Calculated properties

With r2SCAN with half a core hole, we obtain for an O atom (neighbours Ga at 1.85 Å (which has 4 O), In at 2.06 Å (5 O), In at 2.14 Å (5 O); 2.33 Å from the defect) at an O vacancy (charge +2; the missing O was bonded to 2 In and 1 Ga; nearest metals In at 2.5 Å, Ga at 2.6 Å, In at 2.6 Å, In at 3.2 Å and In at 3.5 Å) in amorphous In-Ga-Zn oxide (In:Ga:Zn = 4:1:1) (remark: such values missed their lab check; a learned potential made the glass) a ΔE_onset (O K-edge XAS, relative to the same atom without the defect) of 0.08 eV and an E_centroid(with defect) − E_centroid(without defect) for the same atom's O K-edge absorption of -0.35 eV.
With DFT-r2SCAN, we obtain for TiB2 in P6/mmm (AlB2-type structure, in tension along [10-10], other stresses relaxed) a transverse strain ε⊥ orthogonal to [-12-10] and the load under an applied tensile strain of 15% of -3.0 %, a transverse strain ε⊥ orthogonal to [-12-10] and the load under an applied tensile strain of 16.2% of -3.3 % and a transverse strain ε⊥ orthogonal to [-12-10] and the load under an applied tensile strain of 17.5% of -3.7 %.
With DD-RSH-CAM, we obtain for the point defect Mg_Al in ordered In0.125Al0.875N in Cm, No. 8 (ordered alloy, Wyckoff position 2a, coordinated by 4 N at an average distance of 1.91 Å) a shortest Mg–N bond length, q = +1 of 2.00 Å and an off-center displacement of Mg (charge state +1) of 0.09 Å.
With RPBE on r2SCAN geometries, we obtain for an La atom occupying an Zr site in amorphous Ni50Zr50 (avg. over sites) (remark: not checked against measurements; a learned potential made the glass; only 2 sites gave a value) an E_f of the substitutional defect relative to bulk La and bulk Zr of 0.86 eV.
Calculations on the band of the Si-O stretch of OH bonded to Si (mixed with the motion of the slab's own bonds; the lower in wavenumber of 2 such; one mode per cell) at the reacting site before the step O-HfCl3* + H2O2 → O-HfCl2(OOH)* + HCl (earlier: HfCl4 binds at O-H and loses Cl as HCl) on (101)-oriented alpha-cristobalite SiO2 with 4.9 Q3 Si-OH surface sites per nm² (supercell cross-section 1.6 nm²) with r2SCAN+rVV10 (remark: not checked against measurements) yield a per-cell infrared absorption intensity for light polarized normal to the surface of 30 km/mol.
With DFT-HSE06, we obtain for Sr on Hf's site next to Ta on Hf's site in monoclinic HfO2 in P21/c (charge 0, spin 1/2, about C1 symmetry, nucleus: Hf with 7 O at 2.02 to 2.46 Å, 2.03 Å from the atom with the most spin) (remark: the isotropic part lacks core polarization) a ¹⁷⁷Hf A-tensor eigenvalue of smallest magnitude of -22.6 MHz, an intermediate-magnitude principal value of the ¹⁷⁷Hf hyperfine tensor of -23.4 MHz and a largest-magnitude principal value of the ¹⁷⁷Hf hyperfine tensor of -25.7 MHz.
Calculations on the Si_Al–V_La pair in rhombohedral perovskite lanthanum aluminium oxide (most stable geometry for each charge state) with HSEsol (remark: its two charges lie on unlike sites or axes; not checked against measurements) yield a (-/2-) thermodynamic transition level above the valence band edge of 0.61 eV.
Calculations on the splitting of adsorbed CH3CH(CH2)CH3 into adsorbed CH3C(CH2)CH3 and one hydrogen adatom on the Al-terminated (001) face of theta-phase CuAl2 precovered with nitrogen at an areal density of 8.2 atoms/nm² (cell cross-section 1.46 nm^2) with RPBE//rev-vdW-DF2 (remark: the layer has a lower arrangement that the search missed; the surface itself rearranges; the layer rearranges into a higher form than its reference, and a lower one may exist; the search may have missed a lower arrangement of the layer; may include a further rebuilding of the surface) yield a transition-state destabilisation relative to the clean surface, both energies referenced to the gas (positive = less stable) of 0.30 eV.
Calculations on the reaction AsH2C(CH3)3(g) + CH3* → AsHC(CH3)3* + CH4(g) (exchange with a surface group; the molecule's H atom bonds to the surface group's C atom, and the rest of the molecule stays on the surface) at a surface Ga atom at the trench's edge on otherwise adsorbate-free β2(2×4) GaAs(001) (neighbouring As atom carrying H, lateral cell area 2.55 nm²) with rev-vdW-DF2//r2SCAN+rVV10 (remark: not checked against measurements) yield a pre-reaction adsorption energy, negative when bound of -0.85 eV, a reaction energy ΔE, separated reactants → separated products of -0.42 eV, a ΔE_rxn from the separated reactants to the adsorbed products, prior to desorption of -0.62 eV and a product desorption energy of 0.19 eV.
With rev-vdW-DF2, we obtain for the reaction (EtCp)* → cyclo[C(CHCH3)CHCHCHCH]* + H* on Al-terminated NiAl(100) (remark: this method missed its lab check) a forward activation barrier from the adsorbed reactant of 0.81 eV.
Calculations on an N vacancy with added H near the interface of Si3N4 on the polar faces of GaN (1.4 Å into the GaN from interface 1, the Ga face, (0001), of GaN against Si3N4) with DFT-HSE06 (remark: one site in one model; the defect moves or rebonds away from this site; the passivant doesn't stay bonded at the defect; its depth differs with its charge; not checked against measurements) yield an energy to release H into an interstitial site 4.9 Å into GaN, Fermi level at the GaN conduction-band minimum of 1.74 eV.
Calculations on the point defect Ba_In in c-diindium trioxide (In(S6) site, q = -1, without phonon-carrier scattering, n_def = 1e20 cm⁻³) with r2SCAN + T-matrix and Boltzmann transport (remark: this method missed its lab check on dopants that give free carriers; the defect's scattering is probably a little low) yield a κL at 200 K of 15.0 W/(m K), a κL at 400 K of 7.80 W/(m K) and a κL at 600 K of 5.52 W/(m K).